Computed values

| Crystal | Space group | Case | Functional | Remark | Magnetic moment [μB/atom] |
|---|---|---|---|---|---|
| MnCo<sub>3</sub>B<sub>2</sub> | Fmm2 | (110) facet, slab thickness = 3.6 Å | r²SCAN | - | 1.26 |
| Mo2VO6 | P42/mnm | (001) surface, 16.6 Å film | r²SCAN | doubtful: the cell's symmetry or starting geometry may have kept it from a lower structure | 0.14 |
| Ru<sub>2</sub>Co<sub>5</sub> | - | slab model of the (0001) surface, approx. thickness: 14 Å, orientation: {111} (parent cubic basis), substitution: Fe for outermost Ru | r²SCAN | - | 2.14 |
| Mn<sub>2</sub>Ga<sub>5</sub> | - | slab model of the (100) surface, ~9 Å thick, outermost Ga replaced by Sn | HSE06 | - | 0.98 |
| hcp cobalt | P6<sub>3</sub>/mmc | (0001) facet, slab thickness = 6.0 Å | r²SCAN | - | 1.85 |
| Fe<sub>10</sub>Si | - | slab model of the (100) surface, approximately 10 Å thick | BLYP | - | 2.07 |
| U<sub>2</sub>Pt<sub>2</sub>In | P4/mbm | (100) facet, slab thickness = 11.5 Å | PBEsol+D3(BJ)-ATM | not the ground state | 0.90 |
| CeAgPb | P6<sub>3</sub>mc | - | SCAN+rVV10 | - | 0.36 |
| BaCoO3 | Cmcm | - | HSEsol | - | 0.60 |
| fluorite neptunium(IV) oxide | - | (111) facet, slab thickness = 12.3 Å | r²SCAN | - | 1.00 |
| Hf<sub>2</sub>MnRh | P4/mmm | (110) facet, slab thickness = 4.5 Å | HSE06 | - | 0.62 |
| ErCoSi<sub>2</sub> | Cmcm | - | mBEEF | - | 0.71 |
| TaTi<sub>2</sub>O<sub>6</sub> | P4<sub>2</sub>/mnm | (001) facet, slab thickness = 13.4 Å | HSE06 | - | 0.11 |
| MnFeCoPd | P4mm | (110) surface, 7.7 Å film | GAM | - | 2.21 |
| Ir<sub>4</sub>Co | - | slab model of the (0001) surface, approx. thickness: 11 Å, orientation: {111} (parent cubic basis), substitution: Ru for outermost Ir | HSE06 | - | 0.44 |
| CoPtCu<sub>4</sub>Al | Pm | - | LDA | - | 0.20 |